compound  space group  method  volume [Å³ per atom]
HfRu4Ge2  P42/mnm  DFT-r2SCAN  15.3